Simulation summary

* Nb substituting for Hf in a stack of amorphous HfO2 sandwiched between TiN(001) electrodes, with 5.2 nm⁻² of excess O, 2.6 Å from the electrode's outer plane at interface 1, at a site bonded to 1 N + 7 O, 8.6×10¹³ per cm²: LAK (remark: one site in one model; only its sign was checked against measurements) shift of the electron barrier (positive if the effective work function rises) -0.16 eV